Simulation summary

crystal; space group; system; method; calculated Eg^dir [eV]; strain energy Es [meV per atom]; average in-plane stress (tensile positive) [GPa]
CdI2-type SiS2; P-3m1; -1.5% biaxial strain in the (0001) plane; HSE06+D3; 2.973; 6.938; -4.131